DFT results

With MS0, we obtain for CdRhCl6 in R-3 a spectral reflectance at 589 nm of 14.43 %, an index of refraction at 589 nm of 2.224, a 589 nm extinction coefficient of 0.051, an index of refraction at 193 nm of 1.061 and a 193 nm extinction coefficient of 0.796.

With rev-vdW-DF2+SOC, we obtain for NbMo2PtTe8 in No. 10 a density of states N(E) averaged over approximately EF ± 0.4 eV of 0.716 states/eV per atom.

Calculations on Co2PtNi in No. 123 (-1.6% (001) biaxial strain) with PET-OMat-S (machine-learned potential) yield an atomic volume of 12.0 Å3/atom.

Calculations on platinum(II) bromide in No. 205 (using the PdBr2 cell parameters) with DFT-HSE06 yield a calculated E_gap of 0.00 eV.

Calculations on Pb3CdS2Se2 in No. 160 (-2.25% (11-20) biaxial strain) with DFT-HSE06 yield an atomic volume of 25.7 Å3/atom.

With DFT-PBEsol, we obtain for MnNiGa in No. 194 a formation energy of -0.26 eV per atom.

With optB88-vdW, we obtain for As2SeTe2 in R-3m a bulk modulus of 35 GPa.

Calculations on Bi3InS2Te4 in No. 160 with r²SCAN+D3(BJ) yield a formation energy of -0.37 eV per atom.